Computed values

r²SCAN gives Rh3Na2Se6 in C2/m a volume per atom of 22 Å3/atom.
r²SCAN predicts that ThBaI6 in Pmma has a density ρ of 5.51 g/cm³, an energy relative to competing phases of 57 meV per atom and a cohesive energy of 3.56 eV per atom.
HSE06 predicts that SnBrCl in P6_3mc has a computed direct band gap of 3.81 eV and a computed Eg (with SOC) of 3.43 eV.
HSEsol gives chalcopyrite InLiTe2 in I-42d a computed direct band gap of 2.30 eV, a density ρ of 4.83 g/cm³ and an energy relative to competing phases of -35 meV per atom. Experimentally, it has a band gap of 1.5 eV (tetragonal, direct) and a density of 4.87 g/cm³ (tetragonal).
r²SCAN gives CdPdMg in P-3m1 a B0 of 91 GPa.
r²SCAN gives BaSi2 in P6/mmm a computed bandgap energy of 0.0 eV. As measured, BaSi2 (phase not stated) has a band gap of 1.3 eV (indirect, approximate).
r²SCAN gives Mn4NaSbSe3 in Imm2 a maximum atomic magnetic moment μ_max of 4.17 μB, a magnetisation μ0M of 0.00 T and an energy gain of the FM state over the most stable alternative spin configuration of -273.9 meV per magnetic atom.
HSE06 predicts that LiHoF4 in I41/a (remark: 4f moments left out) has a net spin moment of 0.0 μ_B/atom. Experimentally, LiHoF4 (I41/a) has a saturation moment per atom of 1.16 μB (scheelite, 4.2 K).
r²SCAN gives BiNb2 in I4/mmm a volume per atom of 22 Å3/atom.
r²SCAN gives Ca2SrTeO6 in P2_1 a volume per atom of 13 Å3/atom.
r²SCAN gives GdCr3B4O12 in R32 a volume per atom of 10 Å3/atom.
r²SCAN predicts that Na2Si3O7 in C2/c has an E_f of -2.7 eV per atom.